Computed values

tetragonal BaCu2S4Si [#121] by LDA => hole effective mass mh* harmonically averaged over directions 0.802 m_e, Hill shear modulus 20.53 GPa, aggregate Young's modulus Y (VRH) 56.37 GPa, stiffness matrix element C11 116.2 GPa, stiffness matrix element C12 82.77 GPa
tetragonal MgSb2 [#98] by HSE12s => hole effective mass mh* harmonically averaged over directions 0.227 m_e, Hill shear modulus 15.47 GPa, aggregate Young's modulus Y (VRH) 40.01 GPa, stiffness matrix element C11 39.86 GPa, stiffness matrix element C12 29.60 GPa, stiffness matrix element C13 22.61 GPa
monoclinic Al2AsGaInSb3 [#6] by r²SCAN => hole effective mass mh* harmonically averaged over directions 0.130 m_e, maximum zone-centre vibrational frequency of the computational cell 326.2 cm⁻¹, mixing energy relative to InAl3AsSb3 and InGa3AsSb3 in the Pm structure -9.168 meV per atom
In3AlAs2SbP [Cm] by r²SCAN+rVV10 => hole effective mass mh* harmonically averaged over directions 0.144 m_e
trigonal FHLa2SSe [#156], 1 + 1 superlattice by SCAN => hole effective mass mh* harmonically averaged over directions 1.401 m_e
tetragonal CdHgTe4Zn2 [#82] by r²SCAN+D3(BJ) => hole effective mass mh* harmonically averaged over directions 0.174 m_e
monoclinic Ag2Mo3O16S3 [#5] by r²SCAN (remark: doubtful) => hole effective mass mh* harmonically averaged over directions 4.151 m_e
CsRb2Br3F6 [C2/m] by GGA-PBEsol => hole effective mass mh* harmonically averaged over directions 2.958 m_e, maximum zone-centre vibrational frequency of the computational cell 456.1 cm⁻¹, mixing energy relative to RbBrF2 and CsBrF2 in the R-3m structure 0.334 meV per atom